Simulation summary

PdNi₄, (100)-oriented film, ~7 Å slab cut parallel to {211} of the cubic parent structure, with Co occupying the outermost Ni sites | PBEsol | net magnetic moment μ: 0.82 μB per atom
Sc4TiIn5 in P4/mmm, (110) surface, 4.4 Å film | HSE06 | net magnetic moment μ: 0.12 μB per atom
UCrO₄ in P2₁/c, (001) surface plane, 5.3 Å thick | PBEsol | net magnetic moment μ: 0.67 μB per atom
Co₃SiGe₂ in P-3m1 | PBEsol | net magnetic moment μ: 0.31 μB per atom
ZrFe₄Si₂ in P4₂/mnm, (001) surface plane, 5.5 Å thick | r2SCAN | net magnetic moment μ: 1.49 μB per atom
CrAsTe in Pca2₁, (100) surface plane, 6.3 Å thick | r2SCAN | net magnetic moment μ: 1.00 μB per atom
VSn₂S₂Se₄ in Cm, ultrathin sheet, 2-layer-thick film | HSEsol | net magnetic moment μ: 0.11 μB per atom
Ba₂NiB₂O₆ in C2/m, (010) surface plane, 7.9 Å thick | r2SCAN | net magnetic moment μ: 0.18 μB per atom
Mn₃FeNi₂ in P4/mmm, (110) surface plane, 6.0 Å thick | HISS | net magnetic moment μ: 2.83 μB per atom
SmCoSb₂ in P4/nmm | vdW-DF2 | net magnetic moment μ: 1.58 μB per atom
K₃TiCl₆ in R-3 | LDA | net magnetic moment μ: 0.10 μB per atom
Mn2Fe2Co in Fmmm, (010) surface, 7.9 Å film | SOGGA | net magnetic moment μ: 1.85 μB per atom
EuSnF₇ in P2₁, (001) surface plane, 8.1 Å thick | r2SCAN | net magnetic moment μ: 0.67 μB per atom
NaMoF6 in Fm-3m | SCAN+rVV10 | net magnetic moment μ: 0.12 μB per atom
ZrMn₂B₂ in I4/mmm, (100) surface plane, 11.8 Å thick | LDA | net magnetic moment μ: 0.59 μB per atom
CrGaSe₃ in Cmc2₁, ultrathin sheet, 2-layer-thick film | LDA | net magnetic moment μ: 0.60 μB per atom
Rh₃Co₇ in Amm2, (010) surface plane, 12.8 Å thick | r2SCAN | net magnetic moment μ: 1.59 μB per atom
Ru₂AgCuNi₂ in Pm | PBEsol | net magnetic moment μ: 0.36 μB per atom
Ag₂Cu₃F₈ in C2/m | PBEsol+U | net magnetic moment μ: 0.15 μB per atom
Cr2InCl6 in P-31m, (11-20) surface, 9.3 Å film | LDA | net magnetic moment μ: 0.78 μB per atom
Nb₄VMn₅ in P4/mmm, (110) surface plane, 8.5 Å thick | r2SCAN+rVV10 (remark: doubtful) | net magnetic moment μ: 0.54 μB per atom
Co₂Al₃ in I4/mmm | HSE06 | net magnetic moment μ: 0.25 μB per atom
Co (cobalt) in P6/mmm, (0001) surface plane, 4.0 Å thick | optPBE-vdW | net magnetic moment μ: 1.76 μB per atom
Sr₂Cu₂CoO₂S₂ in I4/mmm, (100) surface plane, 5.7 Å thick | r2SCAN | net magnetic moment μ: 0.32 μB per atom
Ni3Fe in P63/mmc, (0001) surface, 8.0 Å film | HSE06 (remark: doubtful: the run may have ended in a false, metastable or unconverged electronic or spin state) | net magnetic moment μ: 1.39 μB per atom
MnPdTe2 in R3m, sheet, 3 layers | LDA | net magnetic moment μ: 0.88 μB per atom
DyMoB₄ in Pbam | HSE06 | net magnetic moment μ: 0.83 μB per atom
MnFe₂Ni₃ in P4/nmm, (100) surface plane, 10.4 Å thick | HSE06 | net magnetic moment μ: 2.05 μB per atom
MnFe₃Co₂ in Cmmm | HSE06 | net magnetic moment μ: 2.56 μB per atom
CrCoTe₂Br₂ in P-1 | r2SCAN+rVV10 | net magnetic moment μ: 0.50 μB per atom
VFeCo₄B₈ in C2/m | r2SCAN+rVV10 | net magnetic moment μ: 0.19 μB per atom
Rh4Co in I4/m | PBEsol | net magnetic moment μ: 0.39 μB per atom